DFT results

- BeCdSSe (R3m, rhombohedral), (11-20) face, 3.9 Å film: DFT-PBEsol electron affinity (EA) 3.50 eV